[harmonic transition-state theory on r2SCAN+rVV10//rev-vdW-DF2] decomposition of adsorbed CHCHCC to adsorbed CHCHC and adsorbed atomic carbon on Al-terminated Al3Ti(110) (remark: the same calculation in rev-vdW-DF2 missed its lab check on barriers): log10(kf/s⁻¹) at 200 °C = -1.9, log10(kf/s⁻¹) at 300 °C = 0.7, log10(kf/s⁻¹) at 400 °C = 2.5, base-10 logarithm of the per-site reverse rate constant in s⁻¹ at 300 °C and unit coverages = 4.7
[harmonic transition-state theory on optB88-vdW//rev-vdW-DF2] the reaction O2* → 2 O* on Ru(0001) precovered with 1.3 chd per nm², 1.59 nm² cell, chd: 1,3-cyclohexadiene (remark: the same calculation in rev-vdW-DF2 missed its lab check on clean surfaces' barriers; an adsorbed state may be short-lived; the search may have missed a lower arrangement of the layer; the saddle is mainly another motion than the bond's breaking): log10(kf/s⁻¹) at 200 °C = 12.6, log10(kf/s⁻¹) at 300 °C = 12.6, log10(kf/s⁻¹) at 400 °C = 12.6
[r2SCAN + T-matrix and Boltzmann transport] zinc-blende CdTe (F-43m), Zn on Cd's site, neutral (remark: this method missed its lab check; a lower structure may have been missed; this charge state may not be the stable one): lattice contribution to the thermal conductivity at 300 K with 1 × 10¹⁷ defects per cm³ = 6.11 W/m·K, kL (300 K, defect conc. 1e18 cm⁻³) = 6.11 W/m·K, kL (300 K, defect conc. 1e19 cm⁻³) = 6.05 W/m·K, lattice heat conductivity for 1 × 10²⁰ defects per cubic centimetre at 300 K = 5.58 W/m·K, lattice thermal conductivity at 300 K for a defect concentration of 1 × 10²¹ cm⁻³ = 3.89 W/m·K
[DFT (r2SCAN)] C (Fd-3m), Cu_C, lowest-energy configuration for each charge state: (-1/0) thermodynamic transition level above the valence band edge = 2.28 eV, pressure coefficient of the energy separation from the VBM up to the (0/-1) level = 2 meV/GPa, pressure coefficient of the depth of the (0/-1) charge transition level below the conduction band edge = 3 meV/GPa
[RPBE] single Cu adatom on Ti-substituted Mo(110) (Ti in 1/4 of the top layer) (remark: not checked against measurements; the added element's arrangement is assumed): hopping barrier along the easiest diffusion direction = 0.357 eV
[LC-ωPBE-D3(BJ)/SMD//B3LYP-D4] Si–O bond cleavage in SiF3-OSi(CH3)3 (silylated oxide or low-k film cluster model) by OH⁻ in aqueous solution, microsolvated by 3 extra waters, 1 mol/L etchant, associative route (remark: this method missed its lab check): relative Gibbs energy of the pre-reactive complex (25 °C, separated reactants as zero) = 36.7 kJ/mol, Gibbs free energy at 25 °C of adduct intermediate Int1 referenced to the infinitely separated reactants = -60.8 kJ/mol, ΔG of TS2 vs. separated reactants (Si–O formation, 25 °C) = -21.8 kJ/mol, ΔG(separated reactants → adduct Int2) at 25 °C = -25.0 kJ/mol, Gibbs free energy of TS3 (2 H transfers) relative to the separated reactants at 25 °C = 11.1 kJ/mol, Gibbs energy ΔG at 25 °C of the third intermediate (an adduct) referenced to infinitely separated reactants = -12.6 kJ/mol
[PBEsol on HSE06 geometries] wurtzite ZnO (P63mc), V_Zn, charge +1, spin 3/2, about C3v symmetry, nucleus: Zn with 4 O at 1.96 to 1.98 Å, 4.84 Å from the atom with the most spin, mean of 6 alike (remark: the isotropic part lacks core polarization): isotropic hyperfine coupling constant of ⁶⁷Zn = -1.34 MHz, ⁶⁷Zn anisotropic hyperfine constant b (A∥ = a + 2b) = 0.11 MHz
[HSE06 ΔSCF on r2SCAN+rVV10 geometries] α-quartz SiO2(0001) with 9.7 geminal silanols per nm², C atom (in C12H33N4Zr; bonded to 2 H, N and C; C-N 1.45 Å, C-C 1.53 Å; one of 3 alike) of reacted Zr(NEtMe)4 (turned into C12H33N4Zr (with H from the slab, on O)), coverage 0.70 per nm² (remark: its lab check passed, but had no case like this; other products may be lower): C 1s binding energy (referenced to the vacuum level of the adsorbate-free surface, calibrated to one measured line) = 290.72 eV
[rev-vdW-DF2] reaction of adsorbed MoF5 with adsorbed H to form adsorbed MoF4 and adsorbed HF on the Si-terminated (112) surface of MoSi2 in the tetragonal structure (remark: this method puts whole depositions too far uphill): ΔrE for separately adsorbed species = 1.02 eV
[rev-vdW-DF2] solid Sn(C10H21N2)(hmds) (C10H21N2 has SMILES CC(C)(C)N=CC[N-]C(C)(C)C), type: molecular crystal, space group: P-1, Z (primitive): 2, model: ordered (actual crystal disordered): ρ_calc = 1.337 g cm⁻³
[r2SCAN+rVV10] rock salt Al0.83Sc0.17N with Ga on 8.33% of the cation sites, stress-free, one quasi-random Al36Sc8Ga4N48 cell: average QTAIM atomic charge of Al = 2.53 e, average QTAIM atomic charge of Sc = 1.90 e, average QTAIM atomic charge of Ga = 1.76 e, average QTAIM atomic charge of N = -2.36 e
[r2SCAN+rVV10//rev-vdW-DF2] reaction 5 MoO2Br2(g) + 8 SiCl4(g) + 21 H2(g) → Mo5Si3(s) + 5 SiBr2Cl2(g) + 22 HCl(g) + 10 H2O(g) (remark: this method missed its lab check, putting depositions too far uphill): reaction energy without zero-point or thermal corrections = 8.98 eV, Gibbs free energy change at 200 °C for gaseous reactants and products each at 1 bar = 7.30 eV, Gibbs free energy change at 300 °C for gaseous reactants and products each at 1 bar = 6.55 eV, Gibbs free energy change at 400 °C for gaseous reactants and products each at 1 bar = 5.85 eV
[r2SCAN+rVV10] monoclinic Hf0.5Zr0.5O2 of space group P21/c doped with Y (6.25% of cation sites) and Ge (3.12% of cation sites), compensated by vacancies on 1.56% of O sites, 0 GPa, Zr15Hf14Y2GeO63 quasirandom supercell, single configuration: monoclinic angle β = 99.4 °, volume per cation = 35.02 Å³
[rev-vdW-DF2] reaction Cu(acac)2* → Cu(CH3C(O)CHC(CH2)O)(acac)* + H* on Al-terminated θ-CuAl2(001) precovered with 15.9 Al per nm², 1.83 nm² cell, acac: acetylacetonate (remark: this method missed its lab check on clean surfaces' barriers): saddle-point energy with respect to the gaseous reactant = -3.05 eV
[DFT (r2SCAN)] Σ31 (651)[-111] symmetric tilt grain boundary in fcc Ir: radius of the largest empty sphere, measured to the nearest atom center = 2.17 Å
[DD-r2SCAN] monoclinic HfO2, Al_Hf–V_O center, lowest-energy configuration for each charge state (remark: not checked against measurements): lowest principal elastic dipole moment at charge -1 and EF = Ev (positive sign: defect expands the lattice) = -15.7 eV, middle principal elastic dipole moment at charge -1, Fermi level at VBM (sign convention: positive expands the crystal) = -4.4 eV, largest eigenvalue of the defect force-dipole tensor at charge -1, with the Fermi level at the valence band edge (positive when the defect expands the lattice) = -2.7 eV
[transition-state theory on rev-vdW-DF2 with r2SCAN+rVV10's prefactor] one adsorbed Ni atom on the bare (100) surface of TiN (remark: the same calculation in r2SCAN+rVV10 missed its lab check on barriers): adatom hop rate per path along the easy diffusion direction at 25 °C = 210000 s⁻¹, adatom hop rate per path along the easy diffusion direction at 100 °C = 4.9e+06 s⁻¹, adatom hop rate per path along the easy diffusion direction at 250 °C = 1.8e+08 s⁻¹, adatom hop rate per path along the easy diffusion direction at 400 °C = 1.3e+09 s⁻¹
[hybrid DFT (HSE06)] α-Al2O3 (R-3c), Ge_Al–H_i center, lowest-energy configuration for each charge state (remark: not checked against measurements): algebraically smallest eigenvalue of Pij, the elastic dipole tensor, in the 0 charge state (positive if the crystal expands) = 0.8 eV, intermediate eigenvalue of the elastic dipole tensor in charge state 0 (positive for lattice expansion) = 15.6 eV, largest principal value of the elastic dipole tensor in charge state 0 (positive for lattice expansion) = 15.6 eV
[HSE06 on r2SCAN+rVV10 geometries] aluminum-doped HfO2, antipolar orthorhombic phase (Pbca), 6.25% of cation sites doped, 1.56% of oxygen sites vacant as compensation, lattice-matched to the polar phase's (111) plane under 0% biaxial strain, own minimum-energy orientation, cation disorder from a single Hf30Al2O63 SQS (remark: not checked against measurements): computed energy band gap (counting any defect levels) = 5.36 eV
[r2SCAN on an unrelaxed geometry taken from a crystal] gaseous Fe(C8H14NO)2 (C8H14NO has SMILES CC([O-])=CC(C)=NC(C)C), from the crystal with space group Iba2, 4 formula units per primitive cell: energy of the S = 1 state relative to the S = 2 state = 94 kJ/mol, energy of the S = 0 state relative to the S = 2 state = 208 kJ/mol
[PBEsol on rescaled r2SCAN geometries] IrSi (Pnma), free-standing 0.44 nm diameter [100] nanowire, 6 atoms per repeat, as Ir3Si3 (remark: partly reconstructed from the ideal cut): max. site magnetic moment = 0.20 μ_B, min. on-site moment μ_min (negative if antiparallel to μ_max) = 0.02 μ_B, sum of local magnetic moments per 6-atom cell = 0.46 μ_B
[DFT (r2SCAN)] amorphous Ga-Zn oxide (Ga:Zn = 2:1), Zn atom (bonded to 4 O; 3.40 Å from the defect) at interstitial H (charge -1; as a hydroxyl; nearest metals Ga at 2.5 Å, Ga at 2.5 Å, Zn at 2.9 Å, Ga at 3.0 Å and Ga at 3.2 Å) (remark: not checked against measurements; a learned potential made the glass; metals trap two of the electrons, and in HSE06 such forms are almost never as stable as charge +1; includes a lasting rearrangement of the glass; without the cell's charged background, about 0.2 eV higher per unit of positive charge; with the core hole its sign may differ): initial-state Zn 1s core-level binding energy shift relative to the Zn average in the defect-free film = 0.49 eV, initial-state contribution to the Zn 1s binding energy shift, referenced to the same atom with no defect present = 0.03 eV
[r2SCAN+rVV10 with HSE06 band edges] h-BN (P63/mmc), F_i, under the most favourable growth conditions for the dopant, Δμ_F = -3.43 eV relative to the elemental phase (remark: a lower state may be missing; not checked against measurements): formation energy (charge -1, Fermi level at VBM) = 4.57 eV, energy of defect formation with the Fermi level at the gap centre = 1.81 eV
[HSE06 on r2SCAN geometries] a-Ga-Zn-O (cation ratio Ga:Zn = 1:2), Ga atom (bonded to 4 O; 3.62 Å from the defect) at an O vacancy holding one H (charge +1; as H on metal; the missing O was bonded to 2 Ga and 2 Zn; nearest metals Ga at 1.7 Å, Zn at 2.5 Å, Zn at 2.7 Å, Zn at 3.4 Å and Ga at 3.6 Å) (remark: such values missed their lab check; a learned potential made the glass; includes a lasting rearrangement of the glass): ⁷¹Ga quadrupolar coupling constant C_Q = -9.2 MHz